{"compound": "clean bixbyite Y2O3(111) surface", "system": "surface Y atom (bonded to 5 O, and to F of the adsorbate; 1.2 Å below the adsorbate-free surface's top heavy atom) beside reacted hexafluoroacetylacetone (enol) (split into C5HF6O2 (on Y) and H (on O)), surface concentration Γ = 0.52 nm⁻²", "method": "r2SCAN ΔSCF on r2SCAN+rVV10 geometries", "remark": "its lab check passed, but had no case like this; other products may be lower; less sure for a transition metal in a compound", "core-level Y 3d5/2 binding-energy shift (relative to the substrate's own line) [eV]": 0.23, "initial-state part of the Y 3d5/2 shift (relative to the substrate's own line) [eV]": 0.19, "final-state (screening) part of the Y 3d5/2 shift (relative to the substrate's own line) [eV]": 0.04}